Computed values

- normally bonded Ge-Ge pair close to the interface in GeO2-on-Ge(001) model 2, 0.0 Å into the Ge from interface 1, total charge 0, reaction: Ge-Ge + HF → Ge-F + H-Ge: HISS (remark: one path at one site in one model; may include a change elsewhere in the stack; not checked against measurements) energy change from the isolated neutral site and gaseous HF to the initial state -0.14 eV, ETS − E(site⁰) − E(HF, gas) 1.95 eV